Computed values

At the r2SCAN level, Au2PdSn in I-4m2 shows an intraband plasma frequency of 6.41 eV, a square root of the mean-square Fermi velocity of 8.44 ×10⁵ m/s, a resistivity–mean free path product (ρλ) of 10.6 ×10⁻¹⁶ Ω m², a min. plasma freq. of 6.32 eV, a maximum plasma frequency of 6.45 eV and a resistivity–mean free path product along the best axis of 9.98 ×10⁻¹⁶ Ω m².
According to r2SCAN, TaIr4Al5 in P4/mmm has an intraband plasma frequency of 4.05 eV, a square root of the mean-square Fermi velocity of 7.50 ×10⁵ m/s, a resistivity–mean free path product (ρλ) of 23.7 ×10⁻¹⁶ Ω m², a min. plasma freq. of 3.86 eV, a maximum plasma frequency of 4.15 eV and a resistivity–mean free path product along the best axis of 22.6 ×10⁻¹⁶ Ω m².
According to r2SCAN, VFe2Rh5 in No. 55 has an intraband plasma frequency of 2.95 eV, a square root of the mean-square Fermi velocity of 3.21 ×10⁵ m/s, a resistivity–mean free path product (ρλ) of 20.3 ×10⁻¹⁶ Ω m², a min. plasma freq. of 2.69 eV, a maximum plasma frequency of 3.16 eV and a resistivity–mean free path product along the best axis of 16.1 ×10⁻¹⁶ Ω m².
According to r2SCAN, Zr10IrSb5 in I422 has an intraband plasma frequency of 2.01 eV, a square root of the mean-square Fermi velocity of 2.16 ×10⁵ m/s, a resistivity–mean free path product (ρλ) of 30.2 ×10⁻¹⁶ Ω m², a min. plasma freq. of 1.31 eV, a maximum plasma frequency of 2.95 eV and a resistivity–mean free path product along the best axis of 15.6 ×10⁻¹⁶ Ω m².
According to r2SCAN, ScMnCoGe2 in I-4m2 has an intraband plasma frequency of 3.56 eV, a square root of the mean-square Fermi velocity of 3.65 ×10⁵ m/s, a resistivity–mean free path product (ρλ) of 16.3 ×10⁻¹⁶ Ω m², a min. plasma freq. of 3.08 eV, a maximum plasma frequency of 4.36 eV and a resistivity–mean free path product along the best axis of 12.4 ×10⁻¹⁶ Ω m².
According to r2SCAN, Y2FeAlC in No. 123 has an intraband plasma frequency of 3.17 eV, a square root of the mean-square Fermi velocity of 3.93 ×10⁵ m/s, a resistivity–mean free path product (ρλ) of 21.2 ×10⁻¹⁶ Ω m², a min. plasma freq. of 2.29 eV, a maximum plasma frequency of 3.53 eV and a resistivity–mean free path product along the best axis of 17.2 ×10⁻¹⁶ Ω m².
At the r2SCAN level, CaY2Zn3 in P4/mmm shows an intraband plasma frequency of 3.96 eV, a square root of the mean-square Fermi velocity of 4.50 ×10⁵ m/s, a resistivity–mean free path product (ρλ) of 14.9 ×10⁻¹⁶ Ω m², a min. plasma freq. of 3.38 eV, a maximum plasma frequency of 4.23 eV and a resistivity–mean free path product along the best axis of 13.4 ×10⁻¹⁶ Ω m².
According to r2SCAN+rVV10, CsGa2Bi2 in I4/mmm has an intraband plasma frequency of 3.66 eV, a square root of the mean-square Fermi velocity of 11.5 ×10⁵ m/s, a resistivity–mean free path product (ρλ) of 42.6 ×10⁻¹⁶ Ω m², a min. plasma freq. of 0.51 eV, a maximum plasma frequency of 4.47 eV and a resistivity–mean free path product along the best axis of 28.6 ×10⁻¹⁶ Ω m².
According to r2SCAN, Ca2ScRh7As3 in I-4m2 has an intraband plasma frequency of 3.25 eV, a square root of the mean-square Fermi velocity of 3.02 ×10⁵ m/s, a resistivity–mean free path product (ρλ) of 15.9 ×10⁻¹⁶ Ω m², a min. plasma freq. of 2.56 eV, a maximum plasma frequency of 3.54 eV and a resistivity–mean free path product along the best axis of 13.7 ×10⁻¹⁶ Ω m².
At the r2SCAN level, Sr2PtIn in No. 38 shows an intraband plasma frequency of 3.73 eV, a square root of the mean-square Fermi velocity of 5.09 ×10⁵ m/s, a resistivity–mean free path product (ρλ) of 19.8 ×10⁻¹⁶ Ω m², a min. plasma freq. of 2.31 eV, a maximum plasma frequency of 4.64 eV and a resistivity–mean free path product along the best axis of 13.8 ×10⁻¹⁶ Ω m².
According to r2SCAN, SrPdAuGa2 in No. 129 has an intraband plasma frequency of 5.11 eV, a square root of the mean-square Fermi velocity of 6.49 ×10⁵ m/s, a resistivity–mean free path product (ρλ) of 12.9 ×10⁻¹⁶ Ω m², a min. plasma freq. of 4.27 eV, a maximum plasma frequency of 5.49 eV and a resistivity–mean free path product along the best axis of 10.9 ×10⁻¹⁶ Ω m².
According to r2SCAN, Ba2Ni2Sn2N in No. 12 has an intraband plasma frequency of 3.07 eV, a square root of the mean-square Fermi velocity of 4.53 ×10⁵ m/s, a resistivity–mean free path product (ρλ) of 24.6 ×10⁻¹⁶ Ω m², a min. plasma freq. of 1.78 eV, a maximum plasma frequency of 3.74 eV and a resistivity–mean free path product along the best axis of 17.5 ×10⁻¹⁶ Ω m².
According to r2SCAN, Ni6GeSe2 in No. 107 has an intraband plasma frequency of 2.33 eV, a square root of the mean-square Fermi velocity of 2.60 ×10⁵ m/s, a resistivity–mean free path product (ρλ) of 25.8 ×10⁻¹⁶ Ω m², a min. plasma freq. of 0.95 eV, a maximum plasma frequency of 2.77 eV and a resistivity–mean free path product along the best axis of 18.5 ×10⁻¹⁶ Ω m².
At the r2SCAN+rVV10 level, La3MgO in No. 44 shows an intraband plasma frequency of 2.79 eV, a square root of the mean-square Fermi velocity of 2.95 ×10⁵ m/s, a resistivity–mean free path product (ρλ) of 19.9 ×10⁻¹⁶ Ω m², a min. plasma freq. of 2.43 eV, a maximum plasma frequency of 3.09 eV and a resistivity–mean free path product along the best axis of 17.1 ×10⁻¹⁶ Ω m².
According to r2SCAN, Nb32N3 in No. 10 has an intraband plasma frequency of 3.92 eV, a square root of the mean-square Fermi velocity of 3.29 ×10⁵ m/s, a resistivity–mean free path product (ρλ) of 11.2 ×10⁻¹⁶ Ω m², a min. plasma freq. of 2.49 eV, a maximum plasma frequency of 5.72 eV and a resistivity–mean free path product along the best axis of 5.39 ×10⁻¹⁶ Ω m².
According to r2SCAN, HfTi2Pd4As4 in No. 6 has an intraband plasma frequency of 1.05 eV, a square root of the mean-square Fermi velocity of 2.14 ×10⁵ m/s, a resistivity–mean free path product (ρλ) of 103 ×10⁻¹⁶ Ω m², a min. plasma freq. of 0.85 eV, a maximum plasma frequency of 1.24 eV and a resistivity–mean free path product along the best axis of 80.9 ×10⁻¹⁶ Ω m².
At the r2SCAN level, Mg3Pt in No. 185 shows an intraband plasma frequency of 4.73 eV, a square root of the mean-square Fermi velocity of 6.11 ×10⁵ m/s, a resistivity–mean free path product (ρλ) of 14.6 ×10⁻¹⁶ Ω m², a min. plasma freq. of 4.65 eV, a maximum plasma frequency of 4.77 eV and a resistivity–mean free path product along the best axis of 14.0 ×10⁻¹⁶ Ω m².
According to r2SCAN, Zn5Al3 in No. 65 has an intraband plasma frequency of 10.99 eV, a square root of the mean-square Fermi velocity of 15.7 ×10⁵ m/s, a resistivity–mean free path product (ρλ) of 6.56 ×10⁻¹⁶ Ω m², a min. plasma freq. of 10.72 eV, a maximum plasma frequency of 11.44 eV and a resistivity–mean free path product along the best axis of 6.08 ×10⁻¹⁶ Ω m².
At the r2SCAN level, Hf2IrAl3 in No. 194 shows an intraband plasma frequency of 3.42 eV, a square root of the mean-square Fermi velocity of 3.85 ×10⁵ m/s, a resistivity–mean free path product (ρλ) of 18.3 ×10⁻¹⁶ Ω m², a min. plasma freq. of 2.28 eV, a maximum plasma frequency of 4.96 eV and a resistivity–mean free path product along the best axis of 9.16 ×10⁻¹⁶ Ω m².
At the r2SCAN level, CuAmOSe in No. 129 shows an intraband plasma frequency of 0.86 eV, a square root of the mean-square Fermi velocity of 1.02 ×10⁵ m/s, a resistivity–mean free path product (ρλ) of 75.4 ×10⁻¹⁶ Ω m², a min. plasma freq. of 0.68 eV, a maximum plasma frequency of 0.93 eV and a resistivity–mean free path product along the best axis of 64.9 ×10⁻¹⁶ Ω m².
According to r2SCAN, NiCu2Au in No. 139 has an intraband plasma frequency of 6.13 eV, a square root of the mean-square Fermi velocity of 6.10 ×10⁵ m/s, a resistivity–mean free path product (ρλ) of 8.61 ×10⁻¹⁶ Ω m², a min. plasma freq. of 6.11 eV, a maximum plasma frequency of 6.16 eV and a resistivity–mean free path product along the best axis of 8.58 ×10⁻¹⁶ Ω m².
At the r2SCAN level, Ni2PdAl3 in No. 123 shows an intraband plasma frequency of 6.93 eV, a square root of the mean-square Fermi velocity of 7.96 ×10⁵ m/s, a resistivity–mean free path product (ρλ) of 8.36 ×10⁻¹⁶ Ω m², a min. plasma freq. of 6.47 eV, a maximum plasma frequency of 7.14 eV and a resistivity–mean free path product along the best axis of 7.76 ×10⁻¹⁶ Ω m².
According to r2SCAN, Fe3Co4Al in No. 123 has an intraband plasma frequency of 5.64 eV, a square root of the mean-square Fermi velocity of 8.82 ×10⁵ m/s, a resistivity–mean free path product (ρλ) of 14.5 ×10⁻¹⁶ Ω m², a min. plasma freq. of 5.55 eV, a maximum plasma frequency of 5.81 eV and a resistivity–mean free path product along the best axis of 14.4 ×10⁻¹⁶ Ω m².
At the r2SCAN level, Ca2Pt5Ga4 in No. 69 shows an intraband plasma frequency of 3.79 eV, a square root of the mean-square Fermi velocity of 6.20 ×10⁵ m/s, a resistivity–mean free path product (ρλ) of 23.3 ×10⁻¹⁶ Ω m², a min. plasma freq. of 2.54 eV, a maximum plasma frequency of 5.22 eV and a resistivity–mean free path product along the best axis of 13.4 ×10⁻¹⁶ Ω m².
According to r2SCAN, Ca2MgAu2Al3 in No. 8 has an intraband plasma frequency of 4.39 eV, a square root of the mean-square Fermi velocity of 6.46 ×10⁵ m/s, a resistivity–mean free path product (ρλ) of 17.7 ×10⁻¹⁶ Ω m², a min. plasma freq. of 3.94 eV, a maximum plasma frequency of 5.00 eV and a resistivity–mean free path product along the best axis of 14.7 ×10⁻¹⁶ Ω m².
At the r2SCAN level, BaNb4O5F in P4/mmm shows an intraband plasma frequency of 3.02 eV, a square root of the mean-square Fermi velocity of 5.11 ×10⁵ m/s, a resistivity–mean free path product (ρλ) of 28.0 ×10⁻¹⁶ Ω m², a min. plasma freq. of 0.41 eV, a maximum plasma frequency of 3.69 eV and a resistivity–mean free path product along the best axis of 18.8 ×10⁻¹⁶ Ω m².
According to r2SCAN, MoPt2Si3 in No. 26 has an intraband plasma frequency of 3.63 eV, a square root of the mean-square Fermi velocity of 6.47 ×10⁵ m/s, a resistivity–mean free path product (ρλ) of 25.0 ×10⁻¹⁶ Ω m², a min. plasma freq. of 2.55 eV, a maximum plasma frequency of 4.20 eV and a resistivity–mean free path product along the best axis of 19.5 ×10⁻¹⁶ Ω m².
According to r2SCAN, YbAg2Si2 in No. 139 has an intraband plasma frequency of 4.39 eV, a square root of the mean-square Fermi velocity of 5.70 ×10⁵ m/s, a resistivity–mean free path product (ρλ) of 14.9 ×10⁻¹⁶ Ω m², a min. plasma freq. of 4.13 eV, a maximum plasma frequency of 4.88 eV and a resistivity–mean free path product along the best axis of 11.8 ×10⁻¹⁶ Ω m².
According to r2SCAN, LaCo4Sn6 in No. 121 has an intraband plasma frequency of 2.36 eV, a square root of the mean-square Fermi velocity of 2.89 ×10⁵ m/s, a resistivity–mean free path product (ρλ) of 30.1 ×10⁻¹⁶ Ω m², a min. plasma freq. of 1.97 eV, a maximum plasma frequency of 2.53 eV and a resistivity–mean free path product along the best axis of 26.7 ×10⁻¹⁶ Ω m².
According to r2SCAN, Sc11Pd4Au9 in Cmmm has an intraband plasma frequency of 3.59 eV, a square root of the mean-square Fermi velocity of 3.92 ×10⁵ m/s, a resistivity–mean free path product (ρλ) of 16.6 ×10⁻¹⁶ Ω m², a min. plasma freq. of 2.75 eV, a maximum plasma frequency of 4.66 eV and a resistivity–mean free path product along the best axis of 11.4 ×10⁻¹⁶ Ω m².
According to r2SCAN, LaMg4Ir in No. 51 has an intraband plasma frequency of 3.40 eV, a square root of the mean-square Fermi velocity of 4.65 ×10⁵ m/s, a resistivity–mean free path product (ρλ) of 21.3 ×10⁻¹⁶ Ω m², a min. plasma freq. of 2.68 eV, a maximum plasma frequency of 4.26 eV and a resistivity–mean free path product along the best axis of 14.4 ×10⁻¹⁶ Ω m².
At the r2SCAN+rVV10 level, Ni2FeTe6 in No. 12 shows an intraband plasma frequency of 3.03 eV, a square root of the mean-square Fermi velocity of 4.35 ×10⁵ m/s, a resistivity–mean free path product (ρλ) of 25.5 ×10⁻¹⁶ Ω m², a min. plasma freq. of 2.32 eV, a maximum plasma frequency of 3.52 eV and a resistivity–mean free path product along the best axis of 19.6 ×10⁻¹⁶ Ω m².